r²SCAN gives KIn$_{3}$S$_{4}$ (R$\bar{3}$m) a cell volume per atom of 24 A^3/atom. r2SCAN+rVV10 gives RaSrI$_{4}$ (P4/mmm) a ρ of 4.95 g/cm^3 and a cohesive energy of 3.52 eV atom⁻¹. r2SCAN+rVV10 gives Na$_{2}$WTcO$_{6}$ (P2$_{1}$/m) a magnetic moment per atom of 0.0 μB/atom. r2SCAN+rVV10 gives YRh(BO3)2 (R-3) a cell volume per atom of 10 A^3/atom. HSE06 predicts that Mg$_{2}$NCl (R$\bar{3}$m) has a calculated E$_{g}$ (direct) of 3.65 eV. r2SCAN+rVV10 predicts that niningerite (MgS) has a magnetic moment per atom of 0.0 μB/atom. r2SCAN+U gives NaNi(SO$_{4}$)F (C2/c) a cell volume per atom of 11 A^3/atom. r²SCAN gives Ac$_{2}$CuO$_{4}$ (I4/mmm) a formation energy from the elements of -2.8 eV atom⁻¹. r2SCAN+D4 predicts that TiGeTe3 (Pnma) has a ρ of 5.66 g/cm^3, a ΔE vs. competing phases of 29 meV atom⁻¹ and a total DOS at the Fermi energy of 0.08 per eV per atom. r2SCAN+U+rVV10 predicts that FeF3 (Fd-3m) has a magnetic moment per atom of 0.0 μB/atom. r²SCAN gives BaAl2O4 (P212121) a magnetic moment per atom of 0.0 μB/atom. r2SCAN linear response gives NiSe (P6$_{3}$/mmc) a spin-wave bandwidth (linear response) of 301 meV, a Curie-Weiss temperature from linear response of -787 K and a spin-wave speed c from linear-response exchange parameters of 132.8 km s⁻¹. HSE06 predicts that TlAl(SO4)2 (P-3m1) has a calculated E$_{g}$ (direct) of 6.50 eV, a ρ of 3.92 g/cm^3 and a ΔE vs. competing phases of 26 meV atom⁻¹. r²SCAN gives Ni$_{9}$O$_{8}$Cl$_{2}$ (R$\bar{3}$m) a calculated E$_{g}$ (direct) of 2.26 eV. r²SCAN gives Ba3TiTc2O9 (P-3m1) a cell volume per atom of 13 A^3/atom. r2SCAN+rVV10 predicts that RbRuIF$_{5}$ (P2$_{1}$/m) has a magnetic moment per atom of 0.0 μB/atom. r2SCAN+rVV10 gives EuBi3O4Br4 (P4mm) a calculated bandgap of 0.0 eV. r2SCANh predicts that InHf2NbO8 (P1) has a cell volume per atom of 12 A^3/atom. r2SCAN+rVV10 predicts that 1T-Gd2CCl2 (P-3m1) has a ρ of 5.88 g/cm^3, a ΔE vs. competing phases of 12 meV atom⁻¹ and a cohesive energy of 5.55 eV atom⁻¹. HSE06 predicts that RbSnBr$_{2}$F (Cm) has a magnetic moment per atom of 0.0 μB/atom. HSE06+D3 gives NaLiThN$_{2}$ (P$\bar{3}$m1) a calculated E$_{g}$ (direct) of 3.28 eV, a ρ of 7.07 g/cm^3 and a ΔE vs. competing phases of 7 meV atom⁻¹. r2SCAN+rVV10 predicts that Ni$_{2}$ZrS$_{4}$ (C2/m) has a ρ of 4.57 g/cm^3 and a cohesive energy of 5.01 eV atom⁻¹. r²SCAN predicts that Na$_{3}$ZnMnO$_{5}$ (P2$_{1}$) has a cell volume per atom of 14 A^3/atom. r²SCAN predicts that Li5Rh3O8 (R-3m) has a formation energy from the elements of -1.6 eV atom⁻¹. derived from G0W0@HSE06 predicts that KBaPtF$_{7}$ (P1) has a G₀W₀ quasiparticle gap opening relative to HSE06 of 2.75 eV. r²SCAN predicts that AcMnPO (P4/nmm) has a magnetic moment per atom of 0.0 μB/atom. r²SCAN gives CuTa$_{3}$Se$_{6}$ (P$\bar{6}$2m) a magnetic moment per atom of 0.0 μB/atom. r2SCAN+U gives NaCo3O6 (C2/m) a formation energy from the elements of -1.2 eV atom⁻¹. r2SCAN+rVV10 gives CaB$_{2}$S$_{4}$ (I$\bar{4}$) a cell volume per atom of 18 A^3/atom. r²SCAN gives Li$_{4}$PtN$_{2}$ (Immm) a G-modulus of 30 GPa and a modulus of elasticity in tension of 75 GPa. r2SCAN+U predicts that NaCrF6 (R-3) has a ρ of 2.88 g/cm^3 and a ΔE vs. competing phases of -34 meV atom⁻¹. r2SCAN+U+rVV10 gives Fe$_{2}$OCl$_{4}$ (Cm) a ρ of 2.86 g/cm^3 and a ΔE vs. competing phases of 112 meV atom⁻¹.